First-principles data

With rev-vdW-DF2, we obtain for solid Lu(C15H26NSi)(C4H14NSi2)2 (C15H26NSi has SMILES Cc1c(C)c(C)[c-]([Si](C)(C)N2CCCC2)c1C, C4H14NSi2 has SMILES C[SiH](C)[N-][SiH](C)C) (molecular crystal, space group P21/c, 4 formula units per primitive cell) a mean bond length ⟨d(Lu–N)⟩ of 2.327 Å, a mean bond length ⟨d(Lu–C)⟩ of 2.628 Å, a shortest C···H contact between neighbouring molecules of 2.69 Å, a shortest nonbonded H...H distance between molecules of 2.17 Å and a shortest Si···H contact between neighbouring molecules of 3.33 Å.